{"formula": "spinel cadmium cobaltite", "case": "element: Co", "xc": "r2SCAN+U+V (U and V by linear response)", "fundamental gap from Hubbard-corrected r2SCAN (r2SCAN+U+V) [eV]": 3.63}